First-principles data

We ran r2SCAN on In3AsSb2 in Cm and found that its density of states within about 0.2 eV of the Fermi level is 0.381 states/eV per atom.
We ran r2SCAN on MoTi in Pmmn, orthorhombic and found that its density of states within about 0.2 eV of the Fermi level is 0.896 states/eV per atom, its shear modulus (Hill average) is 71.95 GPa, its Young's modulus (Hill average) is 189.8 GPa, its Poisson's ratio (Hill average) is 0.319, its longitudinal speed of sound in a polycrystal is 6.042 km/s and its transverse speed of sound in a polycrystal is 3.114 km/s.
We ran OFR2 on IrRu5TaTi in Pmm2, orthorhombic and found that its density of states within about 0.2 eV of the Fermi level is 1.150 states/eV per atom.
When Ni4PdPtRu2 in Pmm2, orthorhombic is calculated with r2SCAN, the density of states within about 0.2 eV of the Fermi level is 1.645 states/eV per atom.
We ran PBEsol on Co8Mn in I4/mmm, tetragonal and found that its density of states within about 0.2 eV of the Fermi level is 1.071 states/eV per atom, its spin polarisation near the Fermi level is -49.71 % and its largest spin moment on one atom is 2.844 μB.
When Al4NiRu3 in Cmmm, orthorhombic (uniaxial [001] strain of +1.6%) is calculated with LDA, the density of states within about 0.2 eV of the Fermi level is 0.528 states/eV per atom.
We ran BEEF-vdW on Cu3NiTi2 in Cmmm, orthorhombic (using the Ti2Cu3Al cell parameters) and found that its density of states within about 0.2 eV of the Fermi level is 0.947 states/eV per atom, its spin polarisation near the Fermi level is 19.82 % and its largest spin moment on one atom is 0.667 μB.
When Cu3Ti2 in I4/mmm, tetragonal is calculated with r2SCAN, the density of states within about 0.2 eV of the Fermi level is 0.538 states/eV per atom, the spin polarisation near the Fermi level is -18.07 % and the largest spin moment on one atom is 0.484 μB.
We ran rSCAN on Sn2NbSe3Te3 in P3m1 and found that its density of states within about 0.2 eV of the Fermi level is 0.466 states/eV per atom.
When L12 Pt3Ti in Pm-3m, cubic (uniaxial [001] strain of +1%) is calculated with optB88-vdW (remark: doubtful), the density of states within about 0.2 eV of the Fermi level is 0.544 states/eV per atom.
When L12 Rh3V ((001) biaxial strain, ε∥ = +1.6%, ε⊥ = 0) is calculated with LDA (remark: doubtful: the average over energy may be far from the value at the Fermi level itself, and can even change the other way), the density of states within about 0.2 eV of the Fermi level is 0.645 states/eV per atom.
We ran BEEF-vdW on RhCo7 in P-6m2 and found that its density of states within about 0.2 eV of the Fermi level is 0.875 states/eV per atom, its spin polarisation near the Fermi level is -65.19 % and its largest spin moment on one atom is 1.721 μB.
We ran rSCAN on CGaTa2 MAX phase and found that its density of states within about 0.2 eV of the Fermi level is 0.360 states/eV per atom.
When B3Mn2 in P63/mmc, hexagonal is calculated with WC, the density of states within about 0.2 eV of the Fermi level is 0.516 states/eV per atom.
We ran r2SCAN+rVV10 on Al2CuNi2Pt in Amm2, orthorhombic (uniaxial [001] strain of +1.6%) and found that its density of states within about 0.2 eV of the Fermi level is 0.411 states/eV per atom, its energy relative to the unstrained cell is 1.370 meV/atom and its uniaxial stress, positive in tension is 2.279 GPa.
When FeNb6Ru in Pm-3, cubic is calculated with WC, the density of states within about 0.2 eV of the Fermi level is 0.768 states/eV per atom.
When C3Hf3N2V2 in I4/mmm, tetragonal is calculated with HSE06, the density of states within about 0.2 eV of the Fermi level is 0.342 states/eV per atom.
When Ti2Nb2AgCu5 in P4mm is calculated with PBEsol, the density of states within about 0.2 eV of the Fermi level is 0.745 states/eV per atom, the spin polarisation near the Fermi level is -1.26 % and the largest spin moment on one atom is 0.186 μB.
When AgBiSr2 in P4/mmm, tetragonal (input structure: variant 1 in space group P4/mmm) is calculated with PBEsol, the density of states within about 0.2 eV of the Fermi level is 0.479 states/eV per atom and the mean Fermi velocity is 7.110 10⁵ m/s.
We ran optB88-vdW on Au6SnTi in C2/m, monoclinic and found that its density of states within about 0.2 eV of the Fermi level is 0.503 states/eV per atom.
When WAs2 in C2/m is calculated with LAK, the density of states within about 0.2 eV of the Fermi level is 0.331 states/eV per atom.
When Ba2SnZn7 in P-4m2, tetragonal is calculated with vdW-DF3-opt2, the density of states within about 0.2 eV of the Fermi level is 0.641 states/eV per atom.
When C4NTi5 in Immm, orthorhombic (under biaxial strain of +1.5% in the (010) plane) is calculated with OFR2, the density of states within about 0.2 eV of the Fermi level is 0.201 states/eV per atom.
We ran r2SCAN on BaO6PbTa2 in P4/mmm, tetragonal (under biaxial strain of -2% in the (001) plane) and found that its density of states within about 0.2 eV of the Fermi level is 0.316 states/eV per atom, its energy relative to the unstrained cell is 15.47 meV/atom and its mean in-plane stress, positive in tension is -9.450 GPa.
When Al5IrTa2 in C2/m, monoclinic (uniaxial [010] strain of +2.4%) is calculated with TASK, the density of states within about 0.2 eV of the Fermi level is 0.439 states/eV per atom.
Experimentally, NpMn2 (cubic Laves phase (MgCu2 type), Fd-3m) has an ordered moment of 0.3 μB (for Np, neutron diffraction or Mössbauer). We ran PBEsol on NpMn2 in Fd-3m (remark: doubtful) and found that its density of states within about 0.2 eV of the Fermi level is 2.078 states/eV per atom, its spin polarisation near the Fermi level is -5.34 % and its largest spin moment on one atom is 1.946 μB.
When Pd2CuSn in Fm-3m (at 4 GPa) is calculated with PBEsol, the density of states within about 0.2 eV of the Fermi level is 0.374 states/eV per atom, the mean Fermi velocity is 9.311 10⁵ m/s and the enthalpy relative to the P4/mmm structure is -20.48 meV/atom.
When AsPt5Sc in P4/mmm, tetragonal (using the ScPt5P cell parameters) is calculated with LDA, the density of states within about 0.2 eV of the Fermi level is 0.218 states/eV per atom.
When Al3Ti4 in P6/mmm, hexagonal is calculated with OFR2, the density of states within about 0.2 eV of the Fermi level is 0.560 states/eV per atom.
We ran MS1 on Cu2InSn in Pmc21, orthorhombic (remark: doubtful) and found that its density of states within about 0.2 eV of the Fermi level is 0.335 states/eV per atom.
We ran PBEsol on BiNY2 in P4/nmm, tetragonal ([100], [001] shear strain component = +4.5%) and found that its density of states within about 0.2 eV of the Fermi level is 0.115 states/eV per atom, its energy relative to the unstrained cell is 3.039 meV/atom and its shear stress is 0.946 GPa.
We ran rev-vdW-DF2 on Ga2In2Se3Te3 in P2/m, monoclinic and found that its density of states within about 0.2 eV of the Fermi level is 0.477 states/eV per atom.